| crystal | space group | case | theory | result |
|---|---|---|---|---|
| ordered In0.8Al0.2As0.6Sb0.4 | R3m | +1.5% biaxial (0001) strain at constant perpendicular cell length | r2SCAN | lowest q = 0 optical phonon frequency ν_opt (minus sign if imaginary) 29.50 cm⁻¹ |
| ordered Mg0.25Cd0.25Hg0.5Te | Pm | - | r2SCAN | lowest q = 0 optical phonon frequency ν_opt (minus sign if imaginary) 18.61 cm⁻¹ |
| ordered Si0.5Ge0.125Sn0.375 | P2 | uniaxial [001] strain of +1.2% | r2SCAN | lowest q = 0 optical phonon frequency ν_opt (minus sign if imaginary) 60.63 cm⁻¹ |
| Ba2Sb2O7 | Imma | - | r2SCAN | lowest q = 0 optical phonon frequency ν_opt (minus sign if imaginary) 41.97 cm⁻¹ |
| CaTi2Ir2 intermetallic | I4/mmm | - | HISS | lowest q = 0 optical phonon frequency ν_opt (minus sign if imaginary) 113.1 cm⁻¹ |
| In2Ga4AsP3Sb2 | C2 | - | PET-OMat-S+D3(BJ) (machine-learned potential) | lowest q = 0 optical phonon frequency ν_opt (minus sign if imaginary) 39.97 cm⁻¹ |
| InK4I3Br2 | C2/m | - | r2SCAN+D4 | lowest q = 0 optical phonon frequency ν_opt (minus sign if imaginary) 15.87 cm⁻¹; average ε_∞ 3.235; n_avg (long-wavelength limit, mean over directions) 1.798 |
| LaAu2Zn2 intermetallic | I4/mmm | uniaxial [001] strain of +1.5% | HSE06 | lowest q = 0 optical phonon frequency ν_opt (minus sign if imaginary) 58.82 cm⁻¹ |
| BiZn3Sr3As2H3 | R3 | at a pressure of 10 GPa | PET-OMat-S (machine-learned potential) | lowest q = 0 optical phonon frequency ν_opt (minus sign if imaginary) 74.82 cm⁻¹ |
| lead cadmium tin telluride (Pb2CdSnTe4) | R-3m | - | PBEsol | lowest q = 0 optical phonon frequency ν_opt (minus sign if imaginary) 40.68 cm⁻¹ |
| aluminum cobalt germanide (AlCo3Ge2) | P6/mmm | - | PBEsol | lowest q = 0 optical phonon frequency ν_opt (minus sign if imaginary) 136.1 cm⁻¹ |
| CuSiP2 | I-42d | - | PBEsol | lowest q = 0 optical phonon frequency ν_opt (minus sign if imaginary) 97.18 cm⁻¹ |